[HSE06-D3(BJ)//r2SCAN+rVV10] hydroxylated (101) surface of α-cristobalite SiO2, 4.9 OH nm⁻², all single silanols, reaction O-Sb(NMe2)2* + H → O-Sb(NMe2)(NMeCH2)* + H2 (hydrogen abstraction by a radical; following O-H* + Sb(NMe2)3 → O-Sb(NMe2)2* + HNMe2; the grafted Sb is bonded to one O of the surface), 1.63 nm² slab cell (remark: not checked against measurements): E_a from the adsorbed state = 0.03 eV, energy of the transition state above the separated reactants = 0.09 eV, reverse barrier from an intermediate = 0.61 eV, overall activation energy, largest rise from any state to a later one, with desorption included = 0.09 eV